DFT results

PBEsol predicts that Al4AsSb3 (space group P-4m2) has a formation energy per atom of -0.2 eV atom⁻¹. r²SCAN+rVV10 predicts that Zn2GeTe4 (space group I-4) (remark: doubtful: it includes the strain energy of another functional's geometry) has a formation energy per atom of -0.3 eV atom⁻¹.